Simulation summary

[r²SCAN] SrSbBiO6 in P312, -3% uniaxial strain along [11-20]: minimum optical phonon frequency ω_min at the Γ point (imaginary modes negative) = 108.7 cm^-1, average ε∞ = 3.634, direction-averaged n(0) = 1.906
[PBEsol] hexagonal FeInO3 in P6_3/mmc, at 9 GPa (remark: not the ground state; doubtful): minimum optical phonon frequency ω_min at the Γ point (imaginary modes negative) = 82.77 cm^-1
[PBEsol] GaRh2Ba in R-3m: minimum optical phonon frequency ω_min at the Γ point (imaginary modes negative) = 44.48 cm^-1, phonon contribution to the basal-plane electrical resistivity at room temperature = 36.08 micro-ohm cm, phonon resistivity ρph parallel to c at room temperature = 178.1 micro-ohm cm, e-ph coupling constant = 0.893, electronic MFP λe (T = 300 K) = 5.234 nm
[PBEsol] AlGaIn2O6 in P-6m2, at 5 GPa: minimum optical phonon frequency ω_min at the Γ point (imaginary modes negative) = 88.60 cm^-1, orientation-averaged phonon thermal conductivity at room temperature = 27.16 W m⁻¹ K⁻¹, 300 K lattice thermal conductivity (LTC) transverse to the c axis = 28.68 W m⁻¹ K⁻¹, c-axis lattice thermal conductivity at room temperature = 24.13 W m⁻¹ K⁻¹, κl,avg (300 K, no isotope scattering) = 27.27 W m⁻¹ K⁻¹
[HSE06] GeTe3 in P4/mmm: minimum optical phonon frequency ω_min at the Γ point (imaginary modes negative) = -105.6 cm^-1
[PET-MAD-S 1.6 (machine-learned potential)] ordered InP0.75As0.25 in P3m1, +2.4% uniaxial strain along [0001], other dimensions held: minimum optical phonon frequency ω_min at the Γ point (imaginary modes negative) = 43.08 cm^-1
[PET-OMat-S (machine-learned potential)] AlTiAu2 in Fm-3m, on the lattice of Zr2TiAl: minimum optical phonon frequency ω_min at the Γ point (imaginary modes negative) = 44.00 cm^-1
[PET-OMat-S (machine-learned potential)] CrCoF6 in R-3 (remark: not the ground state): minimum optical phonon frequency ω_min at the Γ point (imaginary modes negative) = 113.1 cm^-1
[HSE06] SnZrO4 in Cmmm, at 8 GPa: minimum optical phonon frequency ω_min at the Γ point (imaginary modes negative) = 98.52 cm^-1
[r²SCAN] KLaSTe in R3m: minimum optical phonon frequency ω_min at the Γ point (imaginary modes negative) = 89.52 cm^-1, orientation-averaged phonon thermal conductivity at room temperature = 2.254 W m⁻¹ K⁻¹, 300 K lattice thermal conductivity (LTC) transverse to the c axis = 2.813 W m⁻¹ K⁻¹, c-axis lattice thermal conductivity at room temperature = 1.134 W m⁻¹ K⁻¹, κl,avg (300 K, no isotope scattering) = 2.280 W m⁻¹ K⁻¹
[PET-OMAD-S (machine-learned potential)] MnP-type PdSi, -3% biaxial strain in the (001) plane, other dimensions held: minimum optical phonon frequency ω_min at the Γ point (imaginary modes negative) = 109.8 cm^-1
[PET-OMAD-S (machine-learned potential)] Rh2Ba2Si3Ge3 in C2, -2.25% uniaxial strain along [001], other dimensions held: minimum optical phonon frequency ω_min at the Γ point (imaginary modes negative) = 79.89 cm^-1